{"compound": "Zr3PtPd2Al3", "space_group": "P-62m", "method": "SevenNet-0 (machine-learned potential)", "elastic constant C44 [GPa]": 15.53, "Poisson's ratio (Hill average)": 0.464, "longitudinal speed of sound in a polycrystal [km/s]": 4.263, "transverse speed of sound in a polycrystal [km/s]": 1.104, "elastic Debye temperature [K]": 143.0}
{"compound": "Mg2YSbO6", "space_group": "R-3", "method": "SevenNet-l3i5 (machine-learned potential)", "elastic constant C44 [GPa]": 64.62, "Poisson's ratio (Hill average)": 0.269, "longitudinal speed of sound in a polycrystal [km/s]": 7.126, "transverse speed of sound in a polycrystal [km/s]": 4.005, "elastic Debye temperature [K]": 565.9}
{"compound": "TaCu3", "space_group": "Fm-3m", "method": "MACE-MPA-0 (machine-learned potential)", "elastic constant C44 [GPa]": 112.9, "Poisson's ratio (Hill average)": 0.368}
{"compound": "Cs4SSe", "space_group": "R-3m", "method": "PET-OMAD-S (machine-learned potential)", "elastic constant C44 [GPa]": 4.18, "Poisson's ratio (Hill average)": 0.379, "longitudinal speed of sound in a polycrystal [km/s]": 2.152, "transverse speed of sound in a polycrystal [km/s]": 0.950, "elastic Debye temperature [K]": 89.79}
{"compound": "Cd3Hg2S4Te", "space_group": "R3m", "method": "PET-OMat-S+D3(BJ) (machine-learned potential)", "elastic constant C44 [GPa]": 11.56, "Poisson's ratio (Hill average)": 0.383, "longitudinal speed of sound in a polycrystal [km/s]": 3.390, "transverse speed of sound in a polycrystal [km/s]": 1.474, "elastic Debye temperature [K]": 164.9}
{"compound": "PtPd5", "space_group": "P-6m2", "method": "PET-OMat-S (machine-learned potential)", "elastic constant C44 [GPa]": 25.03, "Poisson's ratio (Hill average)": 0.400, "longitudinal speed of sound in a polycrystal [km/s]": 4.139, "transverse speed of sound in a polycrystal [km/s]": 1.693, "elastic Debye temperature [K]": 229.4}
{"compound": "ZrTiPt", "space_group": "I4mm", "method": "PET-OMat-S (machine-learned potential)", "elastic constant C44 [GPa]": 71.02, "Poisson's ratio (Hill average)": 0.343, "longitudinal speed of sound in a polycrystal [km/s]": 4.539, "transverse speed of sound in a polycrystal [km/s]": 2.222, "elastic Debye temperature [K]": 283.0}
{"compound": "InGeTe", "space_group": "R-3m", "method": "rVV10", "elastic constant C44 [GPa]": 10.84, "Poisson's ratio (Hill average)": 0.268}
{"compound": "Ta2NbC2Si", "space_group": "I4mm", "method": "MACE-MPA-0 (machine-learned potential)", "elastic constant C44 [GPa]": 27.87, "Poisson's ratio (Hill average)": 0.364, "longitudinal speed of sound in a polycrystal [km/s]": 5.489, "transverse speed of sound in a polycrystal [km/s]": 2.541, "elastic Debye temperature [K]": 353.7}
{"compound": "W2IrPt", "space_group": "P4/mmm", "method": "PET-MAD-S 1.6 (machine-learned potential)", "elastic constant C44 [GPa]": 162.0, "Poisson's ratio (Hill average)": 0.263, "longitudinal speed of sound in a polycrystal [km/s]": 4.920, "transverse speed of sound in a polycrystal [km/s]": 2.789, "elastic Debye temperature [K]": 373.6}
{"compound": "Ca2RuGaN", "space_group": "P4/mmm", "method": "PET-OMat-S (machine-learned potential)", "elastic constant C44 [GPa]": 42.85, "Poisson's ratio (Hill average)": 0.266, "longitudinal speed of sound in a polycrystal [km/s]": 5.475, "transverse speed of sound in a polycrystal [km/s]": 3.094, "elastic Debye temperature [K]": 383.9}
{"compound": "TiMg2", "space_group": "P6/mmm", "method": "EAM (force field)", "elastic constant C44 [GPa]": 10.69, "Poisson's ratio (Hill average)": 0.359, "longitudinal speed of sound in a polycrystal [km/s]": 6.391, "transverse speed of sound in a polycrystal [km/s]": 2.998, "elastic Debye temperature [K]": 368.5}
{"compound": "BaNi2Sn2O7", "space_group": "I4/mmm", "method": "SevenNet-0 (machine-learned potential)", "remark": "not the ground state", "elastic constant C44 [GPa]": 60.93, "Poisson's ratio (Hill average)": 0.312, "longitudinal speed of sound in a polycrystal [km/s]": 6.028, "transverse speed of sound in a polycrystal [km/s]": 3.150, "elastic Debye temperature [K]": 449.1}
{"compound": "ScInN", "space_group": "R-3m", "method": "SevenNet-0 (machine-learned potential)", "elastic constant C44 [GPa]": 1.97, "Poisson's ratio (Hill average)": 0.399, "longitudinal speed of sound in a polycrystal [km/s]": 3.304, "transverse speed of sound in a polycrystal [km/s]": 1.352, "elastic Debye temperature [K]": 166.8}
{"compound": "Rb2MgSiS4", "space_group": "I-42m", "method": "PET-OMAD-S (machine-learned potential)", "elastic constant C44 [GPa]": 11.05, "Poisson's ratio (Hill average)": 0.269, "longitudinal speed of sound in a polycrystal [km/s]": 4.025, "transverse speed of sound in a polycrystal [km/s]": 2.262, "elastic Debye temperature [K]": 257.3}
{"compound": "LaTiPt2Ga", "space_group": "I-4m2", "method": "PET-MAD-S 1.6 (machine-learned potential)", "elastic constant C44 [GPa]": 30.51, "Poisson's ratio (Hill average)": 0.402, "longitudinal speed of sound in a polycrystal [km/s]": 3.777, "transverse speed of sound in a polycrystal [km/s]": 1.528, "elastic Debye temperature [K]": 190.0}
{"compound": "Hf2MoAg", "space_group": "Fm-3m", "method": "r²SCAN", "elastic constant C44 [GPa]": 65.35, "Poisson's ratio (Hill average)": 0.335, "longitudinal speed of sound in a polycrystal [km/s]": 4.296, "transverse speed of sound in a polycrystal [km/s]": 2.142, "elastic Debye temperature [K]": 270.4}
{"compound": "La2GaTe", "space_group": "R-3m", "method": "PET-MAD-S 1.6 (machine-learned potential)", "elastic constant C44 [GPa]": 36.23, "Poisson's ratio (Hill average)": 0.329, "longitudinal speed of sound in a polycrystal [km/s]": 3.606, "transverse speed of sound in a polycrystal [km/s]": 1.820, "elastic Debye temperature [K]": 189.4}
{"compound": "InGe2SbSe5", "space_group": "P3m1", "method": "rVV10", "elastic constant C44 [GPa]": 11.66, "Poisson's ratio (Hill average)": 0.319}
{"compound": "Y4C2SbAs", "space_group": "P-6m2", "method": "PET-OMat-S (machine-learned potential)", "elastic constant C44 [GPa]": 47.60, "Poisson's ratio (Hill average)": 0.294, "longitudinal speed of sound in a polycrystal [km/s]": 4.977, "transverse speed of sound in a polycrystal [km/s]": 2.690, "elastic Debye temperature [K]": 322.6}
{"compound": "BaCuBi", "space_group": "P-6m2", "method": "PET-OMAD-S (machine-learned potential)", "elastic constant C44 [GPa]": 19.32, "Poisson's ratio (Hill average)": 0.244, "longitudinal speed of sound in a polycrystal [km/s]": 3.086, "transverse speed of sound in a polycrystal [km/s]": 1.796, "elastic Debye temperature [K]": 191.1}
{"compound": "In7AlN4P4", "space_group": "P3m1", "method": "GGA-PBEsol", "elastic constant C44 [GPa]": 30.30, "Poisson's ratio (Hill average)": 0.350, "Vickers hardness (empirical estimate) [GPa]": 4.472, "longitudinal speed of sound in a polycrystal [km/s]": 4.865, "transverse speed of sound in a polycrystal [km/s]": 2.339, "elastic Debye temperature [K]": 291.5}
{"compound": "CaRuGa2", "space_group": "P4/mmm", "method": "PET-OMAD-S (machine-learned potential)", "elastic constant C44 [GPa]": 66.85, "Poisson's ratio (Hill average)": 0.251, "longitudinal speed of sound in a polycrystal [km/s]": 4.902, "transverse speed of sound in a polycrystal [km/s]": 2.828, "elastic Debye temperature [K]": 361.6}
{"compound": "Sc5Co4Cu", "space_group": "P4/mmm", "method": "PET-OMat-S (machine-learned potential)", "elastic constant C44 [GPa]": 50.55, "Poisson's ratio (Hill average)": 0.298, "longitudinal speed of sound in a polycrystal [km/s]": 5.563, "transverse speed of sound in a polycrystal [km/s]": 2.985, "elastic Debye temperature [K]": 396.9}